Computed values

## amorphous TiO2 with 4.1 OH/nm², methoxo(methyl)bis(methylcyclopentadienyl)hafnium adsorbed, in-plane cell area 1.46 nm²
r2SCAN+rVV10 results
remark: one patch of a glass that a learned potential made
shortest distance from the molecule's O to the surface's Ti: 1.98 angstrom
shortest distance from the molecule's Hf to the surface's O: 2.24 angstrom
maximum relative elongation of the molecule's Hf–O bonds on adsorption: 17 %
net charge of the adsorbed molecule by Bader charge analysis: 0.15 e

## amorphous InGaZnO4 with 6.9 OH groups/nm², F atom (in F6Mo; bonded to Mo, and to In of the surface; one of 2 alike) of reacted MoF6 (turned into F6MoO (with O from the slab, on In and Zn)), 0.86 nm⁻² coverage
HSE06 ΔSCF on r2SCAN+rVV10 geometries results
remark: not checked against measurements; one small patch, and a learned potential made the glass; the surface is metastable, as it has a lower form; other products may be lower
F 1s binding energy shift relative to F bonded to Mo in gas-phase MoF6: -3.50 eV

## NH2/NH-terminated amorphous Si3N4 (4.3 NH2/nm², 4.3 NH/nm²), reaction [C5H7O2]* + Mo(PhEt)2 → [C5H7O2]Mo(PhEt)* + PhEt (Mo(PhEt)2 = bis(ethylbenzene)molybdenum) at a full inhibitor layer of acetylacetone (enol) (bound by Hacac + NH2* → C5H7O2* + NH3; 3.4 per nm²), less one molecule per cell,, at a gas pressure of 10 Pa, in a 1.16 nm² simulation cell
transition-state theory on HSE06-D3(BJ)//r2SCAN+rVV10 results
remark: not checked against measurements; from a constrained structure, not a true saddle; its edge-sharing tetrahedra may be unusually reactive; one patch of a glass that a learned potential made; the slab has a lower form; the top may be a constrained point on the way into the layer; with estimated vibrations
decadic logarithm of the reaction probability per incident molecule at 250 °C: -15.6

## amorphous HfO2 with 6.7 OH/nm², MoO2Br2 adsorbed, at a gas pressure of 10 Pa, in a 1.19 nm² simulation cell
transition-state theory on r2SCAN+rVV10 results
remark: not checked against measurements; one patch of a glass that a learned potential made
log10 of the fractional coverage of physisorbed or chemisorbed intact molecules in equilibrium with the gas at 250 °C, not counting reactions: 0.0

## gaseous CF3CH=CHCF3, name: (E)-1,1,1,4,4,4-hexafluoro-2-butene
ωB97M-V//ωB97X-D3(BJ) results
energy change of the cation on relaxation from the neutral geometry: -0.43 eV

## the gas-phase dissociative ionization e⁻ + Hmmp → (CH3)2COH⁺ + CH2OMe + 2 e⁻, parent molecule: 1-methoxy-2-methyl-2-propanol
ωB97M-V//ωB97X-D3(BJ) results
reaction threshold energy from thermochemistry at 0 K: 9.56 eV

## Y(OH)2⁻ formation through loss of neutral OH in DEA to gaseous Y(OH)3
B2GP-PLYP-D3(BJ)//ωB97X-D3(BJ) results
remark: not checked against measurements
reaction threshold energy from thermochemistry at 0 K: 4.53 eV

## CH3C(O)OOH + SiF3(CH3) → CH3COOH + SiF3(OCH3) (in water), un-ionized molecules at 1 M in pure water, without explicit solvation
PBE0-D3(BJ)/SMD//B3LYP-D4 results
remark: checked against only a few measurements
G(products) − G(reactants) at 25 °C: -301.3 kJ mol⁻¹